Computed values

HSE06 gives the Zn_Al-Si_Al associate in wurtzite aluminum nitride (P6₃mc) (charge +1, spin 1/2, about C1 symmetry, nucleus: Al with 4 N at 1.86 to 1.92 Å, 1.9 Å from the atom with the most spin) (remark: the isotropic part lacks core polarization) an isotropic ²⁷Al HFCC of -25.7 MHz and an axial part b of the aluminum-27 hyperfine interaction (A∥ = A_iso + 2b) of 1.23 MHz.

HSE06 predicts that the Mg_Al-Hf_Al associate in theta-alumina (C2/m) (charge -1, spin 1/2, on the Al site with 6 O at a mean 1.93 Å and the Al site with 6 O at a mean 1.93 Å, about C1 symmetry, nucleus: Al with 6 O at 1.82 to 1.94 Å, 3.04 Å from the atom with the most spin) (remark: the isotropic part lacks core polarization) has an isotropic ²⁷Al HFCC of 68.2 MHz and an axial part b of the aluminum-27 hyperfine interaction (A∥ = A_iso + 2b) of 1.70 MHz.